## 2H-silicon carbide [P63mc], started as wurtzite
GGA-PBE results
remark: doubtful: it includes the strain energy of another functional's geometry
energy relative to the P3m1 structure: 3.46 meV/atom